r2SCAN meta-GGA gives La3Pd2Si2N3 in I4/mmm a heat of formation of -1.3 eV atom⁻¹.